According to PBEsol, Cl substituting for Si at the Σ11 (113)[1-10] symmetric tilt grain boundary in fluorite NiSi2 (one solute atom per 0.72 nm²) (remark: not checked against measurements) has an impurity segregation energy at the most favourable site with respect to a substitutional lattice site in bulk NiSi2 (negative = exothermic) of -1.69 eV. At the LAK level, YRh2Ge2 [I4/mmm] (r2SCAN structure) shows an average Fermi velocity of 5.96 ×10⁵ m/s. At the optB88-vdW//rev-vdW-DF2 level, Ir(MeCp)(chd) adsorbed on Ir(111) precovered with 5.6 NH per nm² (1.61 nm² cell, chd: 1,3-cyclohexadiene) (remark: the same calculation in rev-vdW-DF2 missed its lab check on clean surfaces; the layer has a lower arrangement that the search missed; the search may have missed a lower arrangement of the layer; it binds differently on the clean surface) shows a change in E_ads with respect to the pristine surface (positive = less strongly bound) of 0.06 eV. At the ωB97M(2) with measured sublimation enthalpies and rev-vdW-DF2's formation energy of the solid level, the reaction Ru(tmm)(CO)3(g) + 3 [AlH(CH3)2]2(g) → RuAl6(s) + CH3C(CH2)CH3(g) + 3 CO(g) + 2 H2(g) + 12 CH3(g) (tmm: trimethylenemethane) (remark: the same calculation in ωB97M-V missed its lab check) shows a reaction enthalpy at 298 K of 21.67 eV. According to r2SCAN, a nearest-neighbor Cu_Zn–Sn_Zn pair in zincite (ZnO) (q = +1) (remark: such values missed their lab check, which had only other elements) has an initial-state ΔBE(Zn 2p) vs. defect-free crystal (single atom at r = 3.0 Å from defect center) of 0.55 eV, an initial-state ΔBE(Zn 2p) vs. defect-free crystal (single atom at r = 3.7 Å from defect center) of 0.45 eV, an average change in zinc 2p binding energy from its perfect-crystal value for 2 atoms 3.9 Å from the defect center (initial-state approximation) of 0.64 eV, an average change in zinc 2p binding energy from its perfect-crystal value for 2 atoms 4.0 Å from the defect center (initial-state approximation) of 0.23 eV, an average change in zinc 2p binding energy from its perfect-crystal value for 2 atoms 4.3 Å from the defect center (initial-state approximation) of 0.23 eV and an average change in zinc 2p binding energy from its perfect-crystal value for 2 atoms 4.7 Å from the defect center (initial-state approximation) of 0.62 eV. At the RPBE level, a single Mn adatom on W(110) (remark: the same calculation in r2SCAN+rVV10 missed its lab check on metal adatoms) shows an Ead, free-atom reference (negative for exothermic adsorption) of -3.106 eV. At the ωB97M-V//ωB97X-D3(BJ) level, the gas-phase dissociation Mo(tBu)Cl5⁺ (rearranged) → MoCl5 + tBu⁺ (remark: not checked against measurements) shows a dissociation energy (T = 0 K) of 0.57 eV. According to LAK on r2SCAN geometries, a Ga atom (with a share of the trapped electrons; neighbours O at 1.84, 1.90 and 1.93 Å; nearest metal Zn at 2.34 Å; 1.7 Å from the defect) at an O vacancy (charge 0; the missing O was bonded to 2 Ga and 3 Zn; nearest metals Zn at 1.7 Å, Ga at 1.7 Å, Ga at 2.3 Å, Zn at 2.4 Å and Zn at 2.5 Å) in low-density amorphous structure of InGaZnO4 at 5.53 grams per cubic centimetre (remark: such values missed their lab check; a learned potential made the glass) has a C_Q(⁷¹Ga) of -11.2 MHz and an EFG asymmetry parameter η of 0.65. According to PBE0-D3(BJ), gaseous Ti(NMe2)3(iPr-amd) (iPr-amd: N,N'-diisopropylacetamidinato) has a smallest Ti-N interatomic distance, central atom to ligand of 1.889 angstrom, a max. Ti-N bond length (central atom to ligand) of 2.236 angstrom, an IAO atomic charge at the Ti centre of 1.34 e and a QTAIM charge on the central Ti of 2.16 e. According to r2SCAN+rVV10//rev-vdW-DF2, the dissociation of MoO2(NH)* into MoO2* and NH* on Mo/N-terminated β-Mo2N(001) (remark: the same calculation in rev-vdW-DF2 missed its lab check) has an ETS − EIS, with the adsorbed reactant as initial state of 1.02 eV. According to harmonic transition-state theory on r2SCAN+rVV10//rev-vdW-DF2, the reaction Rh(MeCp)(chd)* + O* → Rh(cyclo[CH2CHCHCHCHCH])(MeCp)* + OH* on Rh(211) (chd: 1,3-cyclohexadiene) (remark: the same calculation in rev-vdW-DF2 missed its lab check on barriers; a bond is so stretched that an adsorbate may be little more than its pieces; the slab's lower magnetic state isn't used) has a log10(k_rev/s⁻¹) at 300 °C, per site at unit coverages of -18.4. According to HSE06 on r2SCAN+rVV10 geometries, the (10-10)-oriented 180° wall in LiNbO3 (R3c) (X-wall configuration, biaxial strain η = +2% in the plane perpendicular to the spontaneous polarization) (remark: not checked against measurements) has a theoretical Eg (of a single domain, on the supercell's k-mesh) of 4.97 eV, a theoretical Eg (with the walls, on the supercell's k-mesh) of 4.11 eV, a valence band maximum relative to that of a single domain of 0.18 eV and a conduction band offset relative to a single domain of -0.68 eV. According to HSE06-D3(BJ)//r2SCAN+rVV10, the reaction Al* + F* + Al(CH3)3(g) → Al(CH3)* + AlF(CH3)2(g) at a top Al atom (originally bonded to 3 O and 3 F) on surface-fluorinated α-Al2O3(0001), 15.3 F nm⁻² (1.37 nm² slab cell) (remark: not checked against measurements) has a reaction energy for uptake of the ligand of 0.75 eV. According to transition-state theory on HSE06-D3(BJ)//r2SCAN+rVV10 with a CCSD(T) cluster correction, the etch step (*O)2Si(OH)2 + H2O(g) → (*O)Si(OH)3 + *OH (H2O breaking the Si-O back bond, with a neighbouring group of the surface as the proton's relay; once the site has reacted with 1 H2O) on SiO2 (amorphous, OH surface density 4.1/nm²) (initial coordination shell of the reacting Si: 4 O at 1.62, 1.63, 1.63 and 1.64 Å, scissile bond 1.64 Å, supercell area 1.45 nm²) (remark: r2SCAN+rVV10 missed its lab check on barriers; one patch of a glass that a learned potential made; one site of one small amorphous model; the surface is metastable, as it has a lower form) has a log10 of the elementary-step rate per free surface site in s⁻¹ from the gas at p = 1 Torr and T = 250 °C of -14.3, a log10 of the elementary-step rate per free surface site in s⁻¹ from the gas at p = 1 Torr and T = 600 °C of -7.4, a log10 of the rate constant in s⁻¹ for passage from the adsorbed state through the TS at 25 °C of -27.1, a log10 of the rate constant in s⁻¹ for passage from the adsorbed state through the TS at 250 °C of -9.7 and a log10 of the rate constant in s⁻¹ for passage from the adsorbed state through the TS at 600 °C of -0.6. According to HSE06 on r2SCAN+rVV10 geometries, AlN, layered hexagonal, buckling suppressed by constraint, cation-site dopants Ca (8.33%) and Si (8.33%) (Al40Ca4Si4N48 SQS supercell, one configuration, coherent with wurtzite (0001) at -2% biaxial strain) (remark: not checked against measurements) has an energy relative to the wurtzite film of 626.4 meV per formula unit. According to r2SCAN, a Ga atom (bonded to 4 O; 3.44 Å from the defect) at interstitial H (charge +1; as a hydroxyl; nearest metals In at 2.7 Å, In at 2.7 Å, Ga at 2.8 Å, In at 2.8 Å and In at 2.9 Å) in amorphous In-Ga oxide (In:Ga = 1:1) (remark: not checked against measurements; a learned potential made the glass; includes a lasting rearrangement of the glass; without the cell's charged background, about 0.2 eV higher per unit of positive charge; with the core hole its sign may differ) has an initial-state contribution to the Ga 1s binding energy shift from the average over Ga atoms in the defect-free film of 0.05 eV and a Ga 1s BE shift (initial state only, same atom, defective minus pristine) of -0.02 eV. At the optB88-vdW//rev-vdW-DF2 level, the reaction CH2* → CH* + H* on Si-terminated tetragonal WSi2(112) (remark: the same calculation in rev-vdW-DF2 missed its lab check; the surface itself rearranges) shows an ETS − EIS, with the adsorbed reactant as initial state of 0.77 eV. According to ωB97M-V without VV10//ωB97X-D3(BJ), gaseous Fe(PF3) (name: (trifluorophosphine)iron) (remark: a ground state's spin is unsure) has a total dipole moment of 0.31 D. At the PBE0-D3(BJ) level, the gas-phase reaction [In(OMe)3]2 → 2 In(OMe)3 (remark: not checked against measurements) shows an enthalpy change of dissociation at 298 K of 216.4 kJ mol⁻¹ and a ΔS of reaction at T = 298 K and p = 1 bar of 193 J/(mol K). At the transition-state theory on RPBE//r2SCAN+rVV10 level, the reaction In(CH3)2* → InCH3* + CH3* (decomposition of an adsorbed fragment; the group's CH3 moves to a surface Ge atom that is bonded to its site, and its In atom bonds to a surface Ge atom that is two bonds from its site) at neighbouring atoms of two dimers in one row (Ge-In(CH3)2 and Ge-CH3) on otherwise clean germanium (001)-(2×1) surface (in-plane supercell area 2.56 nm²) (remark: r2SCAN+rVV10 missed its lab check on barriers; a lower path may exist; the surface rearranged as it relaxed) shows a log10(k/s⁻¹) at 300 °C of 5.7, a log10(k/s⁻¹) at 400 °C of 6.7 and a log10(k/s⁻¹) at 500 °C of 7.4. At the HSE06 on r2SCAN+rVV10 geometries level, h-BN-like bulk GaN (layers kept flat) with 50 cat.% Sc overall and alternating Sc-containing and Sc-free basal planes (Ga24Sc24N48 cell at its equilibrium lattice parameters) (remark: not checked against measurements) shows an energy referenced to the wurtzite polymorph of 106.9 meV per formula unit. At the r2SCAN + T-matrix and Boltzmann transport level, F on O's site in rutile GeO2 [P42/mnm] (charge +1, no free-carrier scattering, 1e20 defects/cm³, averaged over directions) (remark: this method missed its lab check on dopants that give free carriers; the defect's scattering is probably a little low) shows a lattice thermal conductivity (T = 300 K, boundary mean free path Λb = 20 nm) of 14.3 W/m·K, a lattice thermal conductivity (T = 300 K, boundary mean free path Λb = 100 nm) of 25.7 W/m·K and a lattice thermal conductivity (T = 300 K, boundary mean free path Λb = 1000 nm) of 39.4 W/m·K. According to transition-state theory on ωB97M-V//r2SCAN+rVV10, diethyl disulfide adsorbed on a-Si3N4 with 4.3 NH2/nm² and 4.3 NH/nm² (1.16 nm² surface unit cell, gas-phase pressure of 10 Pa) (remark: not checked against measurements; one patch of a glass that a learned potential made; the slab has a lower form) has a log10 of the equilibrium fractional coverage by the intact molecule at 250 °C, ignoring reactions of -6.1. According to r2SCAN+rVV10, the short-circuited Pd/KNbO3/Pd heterostructure (tetragonal P4mm film, all layers (001)-oriented) (16 cation planes thick, ending in NbO2 below and KO above, fcc Pd strained to fit the film, abrupt single-domain model, polarized toward the top interface, reached by spontaneous reversal from the opposite polarity, at the interface that the polarization points away from) (remark: not checked against measurements) has a number of contacts per unit area between film O and electrode Pd atoms of 12.7 per nm², a length of the shortest contact between oxygen in the film and palladium in the electrode of 2.19 angstrom, a mean interfacial bond length between film O and electrode Pd of 2.19 angstrom, a number of contacts per unit area between film Nb and electrode Pd atoms of 25.4 per nm², a length of the shortest contact between niobium in the film and palladium in the electrode of 3.03 angstrom and a mean interfacial bond length between film Nb and electrode Pd of 3.03 angstrom.